DFT results

According to DFT (r2SCAN), a neutral P monovacancy (V$_\text{P}$) (next to 3 Ga and 1 In) in trigonal ordered In$_{0.5}$Ga$_{0.5}$P (P3m1) (supercell size: 36 atoms) has an average outward relaxation of the first-neighbor shell around the defect of -0.128 Å and a maximum displacement of a host atom from its unrelaxed position of 0.783 Å.

According to DFT (r2SCAN), a neutral Sn monovacancy (V$_\text{Sn}$) (next to 6 Se) in trigonal SnGe$_2$SSe$_2$ (P3m1) (supercell size: 36 atoms) has an average outward relaxation of the first-neighbor shell around the defect of 0.026 Å and a maximum displacement of a host atom from its unrelaxed position of 0.215 Å.